Computed values

[r²SCAN] Ni3Si [Pm-3m], +6.75% shear strain between [110] and [001]: min. optical phonon freq. at Γ (imag. as negative) = 192.2 1/cm
[CHGNet 0.3.0 (machine-learned potential)] SrAg5 [P6/mmm]: min. optical phonon freq. at Γ (imag. as negative) = 17.19 1/cm
[GGA-PBEsol] SrLa2HfO6 [R3]: min. optical phonon freq. at Γ (imag. as negative) = 107.0 1/cm, average ε∞ = 4.391, zero-frequency electronic refractive index (directional average) = 2.095, birefringence Δn (ne − no) = -0.056
[SOGGA11] LaScS2 [P4/mmm]: min. optical phonon freq. at Γ (imag. as negative) = 165.5 1/cm
[BLYP] TiPH [F-43m]: min. optical phonon freq. at Γ (imag. as negative) = -456.9 1/cm
[r²SCAN] Hf2GeTiO8 [Cmm2], with the lattice vectors of Hf2ZrTiO8 (remark: doubtful: two programs disagree under PBEsol): min. optical phonon freq. at Γ (imag. as negative) = -90.15 1/cm
[r²SCAN] Ti2AlC [R-3m]: min. optical phonon freq. at Γ (imag. as negative) = 181.6 1/cm
[HSE] LiHSe [Cc], +1.6% [001] uniaxial strain: min. optical phonon freq. at Γ (imag. as negative) = 78.47 1/cm
[GGA-PBEsol] Ba2Cd3Ag [R-3m]: min. optical phonon freq. at Γ (imag. as negative) = 55.33 1/cm
[PET-MAD-S 1.6 (machine-learned potential)] ScPtGa [P-62m]: min. optical phonon freq. at Γ (imag. as negative) = 94.40 1/cm
[GGA-PBEsol] Ta2Rh [I4/mcm]: min. optical phonon freq. at Γ (imag. as negative) = 92.37 1/cm, phonon-limited basal-plane resistivity at 300 K = 61.42 μΩ·cm, phonon-induced electrical resistivity in the c direction at 300 K = 48.51 μΩ·cm, electron-phonon coupling strength λ = 0.504, mean free path le of conduction electrons at 300 K = 2.950 nm
[r²SCAN] Ag3Ga2 [P-3m1]: min. optical phonon freq. at Γ (imag. as negative) = 61.81 1/cm
[HSE] Ag2ZnGa2 [P-3m1]: min. optical phonon freq. at Γ (imag. as negative) = 43.54 1/cm
[PET-OMAD-S (machine-learned potential)] Nb3Cu [Pm-3n]: min. optical phonon freq. at Γ (imag. as negative) = 69.25 1/cm
[r²SCAN] WSi2C3 [Imm2], -0.75% [001] uniaxial strain: min. optical phonon freq. at Γ (imag. as negative) = 180.5 1/cm
[GGA-PBEsol] CaVNiAs2 [I-4m2]: min. optical phonon freq. at Γ (imag. as negative) = 121.4 1/cm